Formula, Method, Remark, Result
Sr0.5Ca0.5TiO3/KTa0.25Sb0.75O3 on KTa0.5Sb0.5O3(001), a dielectric-dependent hybrid+SOC, -, hole barrier from the first layer into the second 0.813 eV; theoretical first layer's gap 3.61 eV; theoretical second layer's gap 3.08 eV
"junction between InP0.9375Sb0.0625 and CdS, coherently strained to (110)-oriented InP0.9375Sb0.0625", HSE06+SOC, -, hole barrier from the first layer into the second 1.06 eV; theoretical first layer's gap 1.11 eV; theoretical second layer's gap 2.03 eV
stannite Cu2CdSnTe4(001) deposited on cubic Ge(100), r2SCAN+rVV10, -, work of separation 0.919 J/m²; shortest distance across 2.42 Å; interface dipole 0.165 eV
hexagonal MnTe(0001)/α-BaCu2S2(101) junction, r2SCAN+rVV10 with HSE06 band edges, -, valence offset (film less substrate) 0.926 eV; conduction offset (film less substrate) -0.0408 eV
rhombohedral AlF3(01-12)/cubic Lu2Ti2O7(100) junction, r2SCAN+rVV10 with HSE06 band edges, -, valence offset (film less substrate) -4.95 eV; conduction offset (film less substrate) 1.52 eV
monoclinic HfS3(001)/α-BiTaO4(010) junction, r2SCAN+rVV10 with HSE06 band edges, -, valence offset (film less substrate) -0.789 eV; conduction offset (film less substrate) -3.07 eV
tetragonal PtS(101)/InSe(0001) [P6_3/mmc] junction, r2SCAN+rVV10 with HSE06 band edges, -, valence offset (film less substrate) -0.188 eV; conduction offset (film less substrate) 0.257 eV
HfSi on top of Ga2AsSb(001), r2SCAN with HSE06 band edges, this method failed a lab check: a barrier's change between two contacts on one III–V crystal; this method failed a lab check: a barrier's change between two nitrides or other such compounds on Si or Ge, electron barrier 0.0974 eV; hole barrier 0.314 eV